Calculations on Si(nPr)(OMe)3 adsorbed on Si(100)-(2×1), with one OH and one H on each dimer, and every OH on the same side of the row (coverage 0.42 per nm², intact) with r2SCAN+rVV10 (remark: not checked against measurements) yield an adsorption energy E_ads (negative = exothermic) of -0.85 eV.

Calculations on the aqueous cleavage of the Si-N bond of Si(OPO(OH)2)(OH)2-NHSiH3 (a cluster model of nitride in phosphoric acid) by H3PO4 (3 further explicit waters, etchant at 1 mol/L, associative path) with ωB97M-V/SMD//B3LYP-D4 (remark: this method missed its lab check; ωB97M-V's Si-N barriers are far below those from measured etch rates) yield a Gibbs free energy barrier at 25 °C (largest rise from the reactants or any preceding minimum) of 33.0 kJ mol⁻¹ and a log10 k (Eyring, per bond, k in s⁻¹, 25 °C, 1 M etchant) of 7.0.

With ωB97M(2)//PBE0-D3(BJ), we obtain for the gas-phase reaction HfPhCl3 → HfCl3 + Ph (remark: not checked against measurements) a BDE_298 of 370.1 kJ mol⁻¹.

With HSE06 on r2SCAN geometries, we obtain for an In atom (bonded to 5 O; 3.97 Å from the defect) at an O vacancy (charge 0; the missing O was bonded to 3 In; nearest metals In at 1.7 Å, In at 1.8 Å, In at 2.8 Å, In at 3.3 Å and In at 3.7 Å) in amorphous ternary oxide containing indium and zinc in a mole ratio of 2 to 1 (remark: such values missed their lab check, which had only other elements; a learned potential made the glass; the sign means little, as η is near 1) a ¹¹⁵In nuclear quadrupole coupling constant (C_Q) of 216 MHz.

Calculations on aqueous Sn-O scission with HCl as the etching species (Sn(OH)₃-OSn(OH)₃ cluster for SnO₂) (3 further explicit waters, etchant at 1 mol/L, its parts already together, a path on which the metal first binds the new group) with r2SCAN-D4/SMD//B3LYP-D4 (remark: this method missed its lab check; the change with temperature is unreliable; the metal has fewer neighbors than in many solids, so may react far more easily than its film; the metal may hold too few waters; ωB97M-V's barriers on metals are below measured ones; forms with a further bridge, which can be much lower, were left out) yield a base-10 logarithm of the per-bond Eyring rate in s⁻¹ at 80 °C and a pre-associated etchant concentration of 1 mol L⁻¹ of 5.8.

Calculations on Ti adatom on free-standing monolayer 2H-WS₂ with r2SCAN+rVV10 (remark: the same atoms are lower as another defect; not checked against measurements) yield a binding energy of the free neutral atom to the sheet (positive if bound) of 1.90 eV.

With r2SCAN meta-GGA, we obtain for an O atom (neighbours Ga at 1.82 Å (which has 4 O), Zn at 2.02 Å (5 O), In at 2.08 Å (5 O); 2.38 Å from the defect) at an O vacancy (charge +2; the missing O was bonded to 1 In and 2 Ga; nearest metals In at 2.3 Å, Ga at 2.5 Å, Zn at 2.9 Å, Ga at 3.1 Å and Ga at 3.5 Å) in a-InGaZnO₄ at a low density of 5.53 g/cm³ (remark: not checked against measurements; a learned potential made the glass; without the cell's charged background, about 0.2 eV higher per unit of positive charge; with the core hole its sign may differ) an O 1s BE shift (initial state only) vs. mean O BE of the defect-free film of 0.28 eV and an O 1s binding energy shift in the initial-state approximation, relative to the same atom without the defect of 0.77 eV.

Calculations on Br in place of one Ti atom 4.5 Å below the Si-terminated C49-TiSi2(021) surface (axes a < c < b, Br relaxes off the site) with RPBE on rescaled rev-vdW-DF2 geometries (remark: the same calculation in rev-vdW-DF2 missed its lab check on pure metals; the real surface would probably be partly covered by its own adatoms; metastable, as a structure with a displaced host atom lies over 1 eV lower) yield a substitutional formation energy E_f (μ_Br from gaseous HBr minus 1/2 H₂, μ_Ti from bulk solid Ti) of 6.99 eV.

Calculations on the gas-phase dissociative ionization e⁻ + InMe(OMe)2 → In(OMe)2 + CH3⁺ + 2 e⁻ with PBE0-D3(BJ)//ωB97X-D3(BJ) (remark: not checked against measurements) yield a minimum energy thermochemically required for the reaction at 0 K of 12.47 eV.

Calculations on the gas-phase dissociative ionization e⁻ + COBr → CO + Br⁺ + 2 e⁻ with CCSD(T)//ωB97X-D3(BJ) (remark: not checked against measurements) yield a minimum energy thermochemically required for the reaction at 0 K of 11.51 eV.

With optB88-vdW//rev-vdW-DF2, we obtain for Mo(CH₃NCH₂) on a tetragonal MoSi₂(110) surface terminated by both Mo and Si atoms (remark: the same calculation in rev-vdW-DF2 missed its lab check) a formation energy (reference phases: Mo(s), CH₄(g), NH₃(g), H₂(g)) of 2.79 eV.

With DD-r2SCAN, we obtain for Oᵢ in rutile tin(IV) oxide (in its lowest form at each charge) (remark: not checked against measurements) a (2+/+) CTL above the VBM of 0.70 eV, a rate of change with pressure of ET − EV for the (+2/+1) level of 5 meV/GPa and a pressure dependence of the (+2/+1) level depth below EC, d(EC − ET)/dP of 48 meV/GPa.

With HISS, we obtain for interstitial O near the a-Al₂O₃/a-InGaZnO₄ interface (5.0 Å into the amorphous Al2O3 from interface 2, bonded to 2 Al + 1 O at charge 0, bonded to 3 Al at charge -2, Fermi level at the VBM of amorphous InGaZnO4, against O2 molecules) (remark: one site in one model; not converged with the cell's size; not checked against measurements) a formation energy for a defect charge of -1 of 3.68 eV.

Calculations on Hf₀.₅Zr₀.₅O₂ in the tetragonal P42/nmc structure with Al replacing 12.5% of the cations, charge-balanced by vacancies on 3.12% of the O sites (clamped to the polar phase's (001) plane at -2% biaxial strain, in its own lowest orientation, one quasi-random Hf14Zr14Al4O62 cell) with r2SCAN+rVV10 (remark: the tetragonal cell is distorted, and is tetragonal only on average) yield an effective coordination number of aluminum of 4.3, a mean bond distance of Al to its bonded neighbours of 1.818 Å, an effective coordination number of hafnium of 6.5, a mean bond distance of Hf to its bonded neighbours of 2.118 Å, an effective coordination number of zirconium of 6.7 and a mean bond distance of Zr to its bonded neighbours of 2.143 Å.

With r2SCAN+rVV10 with PBEsol's Born charges and ε∞, we obtain for perovskite SrHfO₃ with 1 Y_Hf and 1 Nb_Hf substitutions in 8 formula units (lowest arrangement found, stress-free, space group P-1, pseudocubic axes a ≤ b ≤ c, single domain at 0 K and fixed strain) (remark: this method missed its lab check) a min. principal dielectric constant (static) of 29.0, an intermediate principal value of the static permittivity tensor of 39.0 and a largest eigenvalue of the static dielectric tensor of 48.5.

Calculations on the reaction Ru(acac)2(CO)2 → Ru(acac)2(CO)* + CO (Ru(acac)2(CO)2 = bis(acetylacetonato)dicarbonylruthenium) at a full inhibitor layer of acetic acid (bound by AcOH + OH* → C2H3O2* + H2O; 3.4 per nm²) on amorphous SiO2 with 4.1 OH per nm² (1.45 nm² cell, gas at 10 Pa) with transition-state theory on HSE06-D3(BJ)//r2SCAN+rVV10 (remark: not checked against measurements; an unconfirmed saddle; crowded by its periodic images; one patch of a glass that a learned potential made; the separated products may be too high; the slab has a lower form; with estimated vibrations) yield a log10 of the net rate per site in s⁻¹ at 150 °C, ignoring competing reactions of -16.7, a log10 of the net rate per site in s⁻¹ at 250 °C, ignoring competing reactions of -14.0 and a log10 of the net rate per site in s⁻¹ at 350 °C, ignoring competing reactions of -12.3.

With r2SCAN-D4/SMD//B3LYP-D4 with no outer waters, we obtain for the aqueous conversion of [Ru(NH2OH)2(H2O)4]³⁺ (octahedral, doublet, ligand bound by 1 O on N and 1 amine N, protonated at O on N and amine N) to [Ru(NH2OH)2(H2O)4]³⁺ (octahedral, doublet, ligand bound by 2 amine N, protonated at O on N ×2) (ligand, in any protonation state: hydroxylamine) (remark: not checked against measurements) a standard Gibbs free energy change at 25 °C of 11.2 kJ mol⁻¹.

With PBE0-D3(BJ), we obtain for the gas-phase reaction Ni(dmap)2 + NH3 → Ni(NH2)(dmap) + Hdmap (dmap: 1-dimethylamino-2-propoxo) (remark: not checked against measurements; a ground state's spin is unsure) a reaction enthalpy at 298 K of 99.1 kJ mol⁻¹ and an entropy change of the reaction at 298 K and 1 bar of 91 J/(mol K).

With harmonic transition-state theory on rev-vdW-DF2, we obtain for the reaction CH3N(CH2)NH2* → CH3NCH2* + NH2* on Mo/N-terminated β-Mo2N(001) (remark: this method missed its lab check on barriers) a log10 of the forward rate coefficient in s⁻¹ at 200 °C of 10.9, a log10 of the forward rate coefficient in s⁻¹ at 300 °C of 11.4, a log10 of the forward rate coefficient in s⁻¹ at 400 °C of 11.7 and a lg(k_rev/s⁻¹) at 300 °C, site-normalised, unit coverages of -7.4.

Calculations on Si(CH3)3(OCH(CH2N(CH3)2)(CH3)) adsorbed on Ni(111) with RPBE//rev-vdW-DF2 (remark: the same calculation in rev-vdW-DF2 missed its lab check) yield an E_ads (negative if bound) of 0.46 eV and a formation energy with respect to gaseous CH₄, NH₃, H₂O, SiH₄ and H₂ of 6.68 eV.

Calculations on F(C) in 4H-carborundum (space group P6₃mc) (4H polytype, charge -1, Cs symmetry) with HSE06 at r2SCAN's lattice yield a length of the defect's F-Si bond of 1.624 Å.

With transition-state theory on r2SCAN+rVV10, we obtain for the reaction Na-O + H2O → Na-OH + H-O of one molecule with one Na-O bond in Na₂Si₂O₅ (amorphous) (at one 2.48 Å bond picked for a low transition state, with the attacked Na bonded to 4 O, and the leaving O to 1 Si and 3 Na at angles of 96°, 120° and 121° to the bond) (remark: not checked against measurements; a learned potential made the glass; other bonds change too; may be several orders of magnitude too high; the search is unsure in glasses with a metal; leaves out any barrier to the bond's final parting; includes a lasting rearrangement of the glass; no tunnelling or back reaction) a common logarithm of the rate per bond in s⁻¹ at sorption equilibrium with 1 bar of gas at 25 °C of 4.0.

With ωB97X-D3(BJ), we obtain for gaseous Zr(vinyl)Cl3 (name: trichloro(vinyl)zirconium) a θ_max(Cl–Zr–Cl) of 112 deg.

Calculations on the Ru(0001) surface carrying 4.0 adsorbed nitrogen atoms per nm², with no termination before adsorption (0.76 nm² cell) with r2SCAN+rVV10 yield a mean Bader charge (added N bonded to 3 Ru, in an hcp hollow) of -0.92 e and a mean N-Ru bond length (added N bonded to 3 Ru, in an hcp hollow) of 1.924 Å.

With HISS, we obtain for H_i in a-In-Ga-Zn-O (In:Ga:Zn = 2:3:1) (mean over sites) (remark: a learned potential made the glass; not checked against measurements; only 13 of 32 sites gave a value; in r2SCAN it would probably ionise first at some sites; a larger cell would probably lower r2SCAN's barrier at some sites) a lowest single-hop barrier from metal-bound H to hydroxyl, charge state -1 of 1.33 eV.

With HSE06 hybrid DFT, we obtain for Mn(Ga) in gallium mononitride (charge +2, spin 1, about C3v symmetry, nucleus: Ga with 4 N at 1.93 to 2.04 Å, 3.21 Å from the atom with the most spin, mean of 3 alike) (remark: the isotropic part lacks core polarization) a ⁶⁹Ga principal hyperfine coupling constant (smallest in magnitude) of 19.9 MHz, an intermediate-magnitude principal value of the ⁶⁹Ga hyperfine tensor of 20.0 MHz and a ⁶⁹Ga principal hyperfine coupling constant (largest in magnitude) of 25.1 MHz.

Calculations on SiHCl3 adsorbed on hydroxylated wurtzite ZnO(10-10), with 3.0 terminal OH, 3.0 bridging OH and 3.0 H2O per nm² (coverage 0.75 per nm², intact) with ωB97M-V//r2SCAN+rVV10 (remark: not checked against measurements; at best metastable, as a reacted form is lower in r2SCAN+rVV10; a bond of the surface opens) yield an adsorption energy E_ads (negative = exothermic) of -1.18 eV.

With r2SCAN+rVV10, we obtain for a single Ru adatom on Cu(111) with Zn in a quarter of its top layer (remark: the added element's arrangement is assumed) a closest Cu separation at the energetically most favourable adsorption site of 2.38 Å, an adatom z coordinate at its ground-state site, with the clean surface's topmost atom at z = 0 of 1.70 Å, a q_Bader at the most stable adsorption site of 0.01 e and an abs(μ_spin) on the adatom (Hirshfeld, lowest site) of 2.32 Bohr magnetons.

Calculations on CF₄/c-TaN(100), clean surface, distorted (coverage 0.65 per nm², intact) with r2SCAN+rVV10 (remark: this method missed its lab check; the program warned about an electronic state; the thin slab distorts; the surface is metastable, as it has a lower form; at best metastable, as a reacted form is lower in r2SCAN+rVV10) yield an adsorption energy E_ads (negative = exothermic) of -0.33 eV.

With ωB97X-D3(BJ), we obtain for gaseous CrBr3 (name: chromium tribromide) a ZPVE of 0.077 eV.

With optB88-vdW//r2SCAN+rVV10, we obtain for an inhibitor layer of bis(dimethylamino)dimethylsilane (bound by SiMe2(NMe2)2 + H* → SiC4H12N* + C2H7N) on amorphous Al2O3 with 7.2 OH per nm² (1.11 nm² cell) (remark: r2SCAN+rVV10 missed its lab check on layers' densities and losses; one patch of a glass that a learned potential made; the full layer is bonded otherwise than a lone molecule; the slab has a lower form) a saturation coverage, until sites run out or further molecules gain over 0.6 eV less than the first of 1.8 molecules per nm².

Calculations on V_O near an interface of HfO₂/SiO₂/Si(110) (0.3 Å into the amorphous SiO2 from interface 1, the upper (110) face of Si against SiO2, total charge 0, reaction: Si-Si + H2 → Si-H + H-Si) with RPBE (remark: one path at one site in one model; not checked against measurements) yield a forward energy barrier of 1.26 eV, an Ea,rev of 2.09 eV and a reaction energy of -0.84 eV.